Simulation summary

| Crystal | Case | Functional | Remark | Result |
|---|---|---|---|---|
| In + Ta system (two neutral atoms in free space) | pair potential normalized to the Coulomb repulsion of the bare nuclei, lowest electronic state obtained | scalar-relativistic r2SCAN | not checked against measurements | screening function of the repulsive pair potential at 0.9 Å 0.00745; screening function of the repulsive pair potential at 1 Å 0.00519 |
| monolayer HfS2 supported by a polar CuInP2S6 monolayer | √3×√3 on 1×1 cells, rotated by 30°, the polar layer strained to fit, as the polar layer's dipole switches from away from HfS2 to toward it | HSE06-D3(BJ) on r2SCAN+rVV10 geometries | not checked against measurements | shift of the electrostatic potential in the vacuum above relative to that in the vacuum below 1.131 V |
| gas-phase dissociation HfI(NMe2)2⁺ → Hf(NMe2)2⁺ + I | - | ωB97M-V//ωB97X-D3(BJ) | not checked against measurements | dissociation energy at 0 K 3.52 eV |
| reaction SiCl2I2(a) → SiClI2(a) + Cl(a) on RhSi(011) in the MnP structure with Si termination (axes b < a < c) | - | r2SCAN+rVV10//rev-vdW-DF2 | the same calculation in rev-vdW-DF2 missed its lab check; a reactant or product has no intact minimum; further bonds break past the saddle | ETS − EIS, with the adsorbed reactant as initial state 0.39 eV; Ea,app (from the gas-phase reactant) -0.50 eV |